We ran r2SCAN+rVV10 on the band of the O-H stretch of weakly hydrogen-bonded OH bonded to Si (2 modes per cell) at the reacting site after the step O-H* + HfCl4 → O-HfCl3* + HCl on Si0.5Ge0.5(100), with OH on each dimer's Si and H on its Ge, on alternate sides of the row (1.2 nm² cell) (remark: one random arrangement of the alloy; the product may have lower forms; rough for a hydrogen-bonded group) and found that its anharmonic wavenumber (Morse estimate) is 3566 cm-1.
We ran r2SCAN ΔSCF on the Cl-Zn pair (Cl_{O}–Zn_{Cu}) in cuprite Cu2O (charge 0, atom: Zn with 1 O at 1.92 Å and 2 Cu at 2.36 to 2.37 Å, part of the defect) (remark: such values missed their lab check, which had only other elements) and found that its initial-state part of the Zn 2p shift (relative to Zn on Cu's site at charge +1) is -1.09 eV.